Formula & Space group & Theory & Formation energy from the elements [eV atom⁻¹] \\
\hline
trigonal ZnHgSeTe & P3m1, no. 156 & PET-OMat-S (machine-learned potential) & -0.32 \\
rhombohedral ordered Hf$_{0.5}$Zr$_{0.5}$O$_2$ & R$\bar{3}$m, no. 166 & vdW-DF-cx & -3.69 \\